DFT results

initially bare GaAs(110), after adsorbing 13.3 O per nm², removal of one surface atom as Ga(g), 1.35 nm² cell | RPBE//r²SCAN+rVV10 (remark: not checked against measurements; a rebuilt layer, which a real surface needn't reach; an upper bound) | lowest removal energy found among the sites, with any ligands supplied by the surface: 4.73 eV
(001) surface of monoclinic WO$_3$, bare at first, then loaded with 1.8 HF per nm², removal of one surface atom as H2O(g), cell area 1.08 nm² | HSE06//r²SCAN+rVV10 (remark: not checked against measurements; an upper bound) | lowest removal energy found among the sites, with any ligands supplied by the surface: 0.98 eV
initially bare Ir(100), after adsorbing 10.2 S per nm², removal of one surface atom as Ir(g), 1.18 nm² cell | RPBE//r²SCAN+rVV10 (remark: not checked against measurements; an upper bound) | lowest removal energy found among the sites, with any ligands supplied by the surface: 7.13 eV
AlN(0001) with 75% of the surface Al atoms terminated by NH$_2$ and 25% by NH$_3$, after adsorption of 4.0 HCl/nm², removal of one surface atom as AlCl3(g), cell area 1.00 nm² | HSE06//r²SCAN+rVV10 (remark: not checked against measurements; an upper bound; the polar slab has an unscreened field) | lowest removal energy found among the sites, with any ligands supplied by the surface: 6.39 eV
GaN(10-10), with one F on each top Ga and one H on each top N, after replacing 6.1 N per nm² by 3 F each, removal of one surface atom as GaF3(g), 0.99 nm² cell | HSE06//r²SCAN+rVV10 (remark: not checked against measurements; an upper bound) | lowest removal energy found among the sites, with any ligands supplied by the surface: 1.88 eV
bare buckled-dimer Ge(100), p(2×2) cell, following sulfur adsorption to 0.8 × 10¹⁴ cm⁻², removal of one surface atom as GeS(g), cell area 1.28 nm² | HSE06//r²SCAN+rVV10 (remark: not checked against measurements; an upper bound) | lowest removal energy found among the sites, with any ligands supplied by the surface: 3.13 eV
pristine hexagonal-phase La$_2$O$_3$(0001) slab after HF adsorption at 11.6 per nm², removal of one surface atom as LaF3(g), cell area 1.20 nm² | RPBE//r²SCAN+rVV10 (remark: not checked against measurements; a rebuilt layer, which a real surface needn't reach; an upper bound) | lowest removal energy found among the sites, with any ligands supplied by the surface: 2.16 eV
rearranged model of OH-containing a-InGaZnO$_4$ with HCl adsorbed at an areal density of 6.9 nm⁻², removal of one surface atom as InCl3(g), cell area 1.16 nm² | HSE06//r²SCAN+rVV10 (remark: not checked against measurements; a rebuilt layer, which a real surface needn't reach; an upper bound; one patch of a glass that a learned potential made) | lowest removal energy found among the sites, with any ligands supplied by the surface: 2.53 eV
HBr-adsorbed a-HfO$_2$ (5.0 HBr/nm², initially bare surface), removal of one surface atom as HfBr4(g), cell area 1.20 nm² | rev-vdW-DF2//r²SCAN+rVV10 (remark: not checked against measurements; a rebuilt layer, which a real surface needn't reach; an upper bound; one patch of a glass that a learned potential made) | lowest removal energy found among the sites, with any ligands supplied by the surface: 4.01 eV
initially clean Cu(100) after adsorption of 11.8 S atoms per nm², removal of one surface atom as Cu(g), cell area 1.01 nm² | RPBE//r²SCAN+rVV10 (remark: not checked against measurements; a rebuilt layer, which a real surface needn't reach; an upper bound) | lowest removal energy found among the sites, with any ligands supplied by the surface: 3.14 eV
diamond(111), with one H on each top C atom, after replacing 9.1 H per nm² by Cl, removal of one surface atom as CCl2(g), cell area 0.88 nm² | RPBE//r²SCAN+rVV10 (remark: not checked against measurements; an upper bound) | lowest removal energy found among the sites, with any ligands supplied by the surface: 5.16 eV
OH-terminated Si(111) (one OH per top Si) with 2.6 OH per nm² replaced by F, removal of one surface atom as SiF2(g), cell area 1.15 nm² | HSE06//r²SCAN+rVV10 (remark: not checked against measurements; an upper bound) | lowest removal energy found among the sites, with any ligands supplied by the surface: 4.38 eV
bare NiAl(110) following oxygen adsorption, 26.0 × 10¹⁴ cm⁻² O added, removal of one surface atom as AlO(g), cell area 0.92 nm² | r²SCAN+rVV10 (remark: not checked against measurements; a rebuilt layer, which a real surface needn't reach; an upper bound) | lowest removal energy found among the sites, with any ligands supplied by the surface: 8.17 eV
initially clean Mo(100) after adsorption of 15.2 Br atoms per nm², removal of one surface atom as MoBr2(g), cell area 0.79 nm² | RPBE//r²SCAN+rVV10 (remark: not checked against measurements; a rebuilt layer, which a real surface needn't reach; an upper bound; its electronic state is in doubt; r2SCAN+rVV10's magnetism here may be an artefact) | lowest removal energy found among the sites, with any ligands supplied by the surface: 2.51 eV
initially clean Ta(110) after adsorption of 9.8 Cl atoms per nm², removal of one surface atom as TaCl5(g), cell area 0.92 nm² | RPBE//r²SCAN+rVV10 (remark: not checked against measurements; an upper bound) | lowest removal energy found among the sites, with any ligands supplied by the surface: 4.49 eV
initially clean Ru(0001) after adsorption of 5.3 I atoms per nm², removal of one surface atom as Ru(g), cell area 0.76 nm² | RPBE//r²SCAN+rVV10 (remark: not checked against measurements; an upper bound) | lowest removal energy found among the sites, with any ligands supplied by the surface: 7.22 eV
initially bare cubic TaN(100), after replacing 7.8 N per nm² by 3 F each, removal of one surface atom as NF3(g), 0.77 nm² cell | r²SCAN+rVV10 (remark: not checked against measurements; a rebuilt layer, which a real surface needn't reach; an upper bound; r2SCAN+rVV10's magnetism here may be an artefact; the slab may be too thin; the starting surface has a lower form) | lowest removal energy found among the sites, with any ligands supplied by the surface: 16.15 eV
β-Si$_3$N$_4$(10$\bar{1}$0) bearing 4.5 NH$_2$ and 4.5 NH per nm², following the adsorption of 6.0 HCl per nm², removal of one surface atom as SiCl4(g), cell area 1.32 nm² | RPBE//r²SCAN+rVV10 (remark: not checked against measurements; an upper bound) | lowest removal energy found among the sites, with any ligands supplied by the surface: 1.62 eV
initially clean Ag(111) after adsorption of 13.9 N atoms per nm², removal of one surface atom as Ag(g), cell area 0.86 nm² | r²SCAN+rVV10 (remark: not checked against measurements; a rebuilt layer, which a real surface needn't reach; an upper bound; the slab may be too thin) | lowest removal energy found among the sites, with any ligands supplied by the surface: 3.89 eV
SrTiO$_3$(001) (tetragonal, SrO-terminated), starting from the bare surface, with 2.5 O per square nanometre exchanged for 2 Br apiece, removal of one surface atom as SrBr2(g), cell area 1.21 nm² | rev-vdW-DF2//r²SCAN+rVV10 (remark: not checked against measurements; a rebuilt layer, which a real surface needn't reach; an upper bound) | lowest removal energy found among the sites, with any ligands supplied by the surface: 3.39 eV
clean (110) surface of rutile-phase SnO$_2$ following HF adsorption to a coverage of 3.1 molecules/nm², removal of one surface atom as SnF4(g), cell area 1.29 nm² | RPBE//r²SCAN+rVV10 (remark: not checked against measurements; an upper bound; sensitive to the slab's thickness) | lowest removal energy found among the sites, with any ligands supplied by the surface: 5.32 eV
fluorinated anatase TiO2(101), with 5.2 terminal F and 5.2 bridging F per nm², after adsorbing 5.2 HF per nm², removal of one surface atom as H2O(g), 1.16 nm² cell | HSE06//r²SCAN+rVV10 (remark: not checked against measurements; a rebuilt layer, which a real surface needn't reach; an upper bound) | lowest removal energy found among the sites, with any ligands supplied by the surface: 2.26 eV
initially bare NiSi(010), in the setting Pnma, whose b is the shortest axis, after adsorbing 14.2 S per nm², removal of one surface atom as Ni(g), 1.13 nm² cell | r²SCAN+rVV10 (remark: not checked against measurements; a rebuilt layer, which a real surface needn't reach; an upper bound; the starting surface has a lower form) | lowest removal energy found among the sites, with any ligands supplied by the surface: 5.36 eV
initially bare Si-Co-Si-trilayer-terminated CoSi$_2$(111) after adsorption of 16.4 Cl per nm², removal of one surface atom as Co(g), cell area 1.10 nm² | rev-vdW-DF2//r²SCAN+rVV10 (remark: not checked against measurements; a rebuilt layer, which a real surface needn't reach; an upper bound; r2SCAN+rVV10's magnetism here may be an artefact) | lowest removal energy found among the sites, with any ligands supplied by the surface: 6.00 eV